DFT results

saddle-point configuration for an inward F hop at the Mo(100) surface, 1.3 F atoms/nm², between its most stable site on the surface and that up to 2.15 Å deep by rev-vdW-DF2 -> frequency ν of the softer of the two F vibrations perpendicular to the diffusion path, host held fixed 439 cm-1, higher of the two F vibrational frequencies perpendicular to the path (host atoms fixed) 549 cm-1
an extra F atom in amorphous W2C, in one cell, at the most stable site, with nearby atoms W 2.22, W 2.22, W 2.31, W 2.49 Å away by r2SCAN (remark: a most stable site has a host atom moved to another place, and a lower one may have been missed; a learned potential made the glass) -> ν_min of the three F modes (host fixed) 241 cm-1, vibrational wavenumber of F in the frozen host (intermediate of three modes) 315 cm-1, ν_max of the three F modes (host fixed) 352 cm-1
the transition state for diffusion of F into the Si/Ti-terminated TiSi(210) surface, axes b < c < a, the most weakly bound atom of an adsorbed layer of 10.3 F atoms/nm² (10 per cell), with the others left on the surface, between its most stable site on the surface and that up to 2.15 Å deep by rev-vdW-DF2 -> frequency ν of the softer of the two F vibrations perpendicular to the diffusion path, host held fixed 328 cm-1, higher of the two F vibrational frequencies perpendicular to the path (host atoms fixed) 346 cm-1
excess fluorine atom in a-Ta₅₀Si₂₀N₃₀, in one cell, at the most stable site, with nearby atoms Ta 2.15, Ta 2.27, Ta 2.28, Ta 2.45 Å away by r2SCAN (remark: a most stable site has a host atom moved to another place, and a lower one may have been missed; a learned potential made the glass) -> ν_min of the three F modes (host fixed) 238 cm-1, vibrational wavenumber of F in the frozen host (intermediate of three modes) 304 cm-1, ν_max of the three F modes (host fixed) 419 cm-1